Simulation summary

formula & symmetry & functional & remark & result \\
\hline
N$_{7}$RbSc$_{3}$Ti$_{3}$ & #160 & DFT-r2SCAN & - & share of the equilibrium shape on its main form of face 66 %; elongation of the equilibrium shape 1; sphericity of the equilibrium shape 0.63; formation energy of a 5 nm particle -1.693 eV per atom \\
C$_{4}$O$_{2}$Zr$_{9}$ & #165 & DFT-r2SCAN & the magnetic order is undecided & net magnetic moment 0.06 μB per atom \\
CeGd$_{3}$O$_{6}$ & #206 & DFT-r2SCAN & - & volume 16.2 Å³ per atom \\
GaNa$_{3}$O$_{5}$Si & #33 & DFT-r2SCAN & - & formation energy -2.33 eV per atom \\